Crystal & Space group & Case & Theory & Remark & Lowest resonant phonon-scattering frequency (sharp or broad, from the scattering phase shifts) [THz] \\
\hline
3C-carborundum & F$\bar{4}$3m & Sc-on-C substitution, charge state +1, Sc relaxed off-center, resembling an interstitial–vacancy pair & PBEsol (partly with r2SCAN force constants) + T-matrix & not checked against measurements; the defect's scattering is probably a little low; a charged defect's resonance can depend on the cell's size; from a small supercell, whose images affect the defect strongly & 5.8 \\